Simulation summary

## ZrMoN (P4/nmm), (100) surface, 8.0 Å film
r²SCAN results
surface energy per unit area: 3.09 J m⁻²

## RuRh (No. 164), (10-10) surface plane, thickness t = 9.3 Å
PBEsol results
surface energy per unit area: 3.03 J m⁻²

## CsAcSSe (No. 160), (11-20) surface plane, thickness t = 8.9 Å
sX-LDA results
remark: doubtful: it includes the strain energy of another functional's geometry
surface energy per unit area: 0.59 J m⁻²

## NbAu (No. 123), (110) surface plane, thickness t = 12.0 Å
HSE06 results
remark: doubtful: it includes the strain energy of another functional's geometry
surface energy per unit area: 1.93 J m⁻²

## NbIr2Cu (I4/mmm), (100) surface, 7.9 Å film
r²SCAN+SOC results
remark: doubtful: it includes the strain energy of another functional's geometry
surface energy per unit area: 2.89 J m⁻²

## LaPt (No. 225), (110) surface plane, thickness t = 4.2 Å
CHGNet 0.3.0 (machine-learned potential) results
surface energy per unit area: 0.69 J m⁻²

## In3Te (No. 123), (110) surface plane, thickness t = 11.1 Å
r²SCAN+SOC results
surface energy per unit area: 0.27 J m⁻²

## Pt3AuZn2 (P4/mmm), (110) surface, 4.0 Å film
HSE06 results
remark: doubtful: it includes the strain energy of another functional's geometry
surface energy per unit area: 1.57 J m⁻²

## MnCo (No. 51), (100) surface plane, thickness t = 7.8 Å
LDA (VWN) results
remark: doubtful: it includes the strain energy of another functional's geometry
surface energy per unit area: 3.48 J m⁻²

## CoPt3Ni3 (No. 160), (11-20) surface plane, thickness t = 5.3 Å
PBEsol results
surface energy per unit area: 2.39 J m⁻²

## Fe2Co (No. 164), (11-20) surface plane, thickness t = 7.9 Å
PBEsol results
surface energy per unit area: 2.80 J m⁻²

## Pt2Ag3 (I4/mmm), (101) surface, 8.3 Å film
HSE06 results
remark: doubtful: it includes the strain energy of another functional's geometry
surface energy per unit area: 1.14 J m⁻²

## MoIr2 (No. 62), (100) surface plane, thickness t = 7.1 Å
r²SCAN+SOC results
remark: doubtful: it includes the strain energy of another functional's geometry
surface energy per unit area: 3.09 J m⁻²

## Co4Pt3 (No. 139), (100) surface plane, thickness t = 6.6 Å
r²SCAN results
surface energy per unit area: 2.09 J m⁻²

## MgMo4Ir5 (P4/mmm), (110) surface, 7.8 Å film
LDA results
remark: doubtful: it includes the strain energy of another functional's geometry
surface energy per unit area: 3.55 J m⁻²

## BaZrP2 (R-3m), (11-20) surface, 5.9 Å film
r²SCAN results
surface energy per unit area: 1.00 J m⁻²